Computed values

CsCd₄P₃(112̄0) slab [R3̄m, #166], 10.9 Å thick film
functional: r2SCAN
mean distance to the nearest neighbour: 2.706 Å
distance between the film's outermost nuclei: 9.863 Å
shortest distance between two atoms: 2.487 Å